Computed values

Task: estimate the HSE result for NiS2 [R-3m].
Answer: theoretical electronic band gap of a single layer 1.03 eV